Simulation summary

[a learned potential, on a structure that it relaxed and DFT didn't] LiMgCuAl (F-43m), partner: Al(001): ML force field W_adh for the interface with Al(001) (MLFF-optimised structure, not re-optimised by DFT) = 1.76 J m-2, W_ad/W_coh with Al(001) (MLIP energies and geometry, not DFT-relaxed) = 0.75